Computed values

InScMgCa (space group F4̄3m), Zr_Sc defect, 1 in 8; DFT (r2SCAN); lattice parameter a: 7.388 Å; average of the 8 shortest interatomic distances from the doping site: 3.179 Å; per-atom volume change ΔV/V0: -0.353 %
CoMn₂O₆ (space group C2/m); r2SCAN+D3(BJ) (remark: not the ground state); lattice parameter a: 12.08 Å; b: 2.841 Å; unit-cell parameter c: 5.551 Å; density: 4.713 g cm⁻³; nearest-neighbor distance averaged over all atoms: 1.879 Å; β angle of the conventional unit cell: 101.7 °
ordered In₀.₄Al₀.₆Sb (space group I4̄m2), Ge_Sb defect (site 2 of 3), 1 in 15; DFT (r2SCAN); lattice parameter a: 4.438 Å; unit-cell parameter c: 31.67 Å; average of the 4 shortest interatomic distances from the doping site: 2.561 Å; per-atom volume change ΔV/V0: -1.368 %
Ni₈Y₃Ca (space group Cm), Cu_Ni defect (site 3 of 4), 1 in 24; DFT (r2SCAN); lattice parameter a: 8.717 Å; b: 5.045 Å; unit-cell parameter c: 8.741 Å; average of the 6 shortest interatomic distances from the doping site: 2.527 Å; per-atom volume change ΔV/V0: 0.409 %
Al₂RhRu₂Nb (space group P4mm); DFT (r2SCAN); lattice parameter a: 3.056 Å; unit-cell parameter c: 9.117 Å; density: 8.812 g cm⁻³; nearest-neighbor distance averaged over all atoms: 2.607 Å; minimum distance between any two atoms: 2.569 Å
Co₅Ti₃ (space group Pbam); DFT (r2SCAN); lattice parameter a: 4.972 Å; b: 9.740 Å; unit-cell parameter c: 4.112 Å
TaW2Mo (space group Immm); DFT (r2SCAN); lattice parameter a: 3.189 Å; b: 4.492 Å; unit-cell parameter c: 9.079 Å; density: 16.46 g cm⁻³; nearest-neighbor distance averaged over all atoms: 2.746 Å; minimum distance between any two atoms: 2.744 Å
AlGaIr₂Ca₂ (space group C2/c), Au_Ir defect, 1 in 8; DFT (r2SCAN); lattice parameter a: 8.380 Å; b: 13.98 Å; unit-cell parameter c: 5.938 Å; average of the 4 shortest interatomic distances from the doping site: 2.674 Å; per-atom volume change ΔV/V0: 1.490 %
SiO₂ (silicon(IV) oxide) (space group Im3̄m), Ag_Si defect, 1 in 8; DFT (r2SCAN); lattice parameter a: 10.19 Å; average of the 4 shortest interatomic distances from the doping site: 1.981 Å; per-atom volume change ΔV/V0: 8.744 %
HPb₂PF₁₀ (space group P1̄); r2SCAN+rVV10; lattice parameter a: 4.528 Å; b: 4.704 Å; unit-cell parameter c: 8.715 Å
Cu₃Ag₂Pt (space group Pmmm), Cd_Ag defect, 1 in 12; DFT (r2SCAN); lattice parameter a: 2.770 Å; b: 3.711 Å; unit-cell parameter c: 8.288 Å; average of the 12 shortest interatomic distances from the doping site: 2.773 Å; per-atom volume change ΔV/V0: 0.404 %
AlV₃Nb₂ (space group R3̄m); DFT (r2SCAN); lattice parameter a: 4.902 Å; unit-cell parameter c: 13.15 Å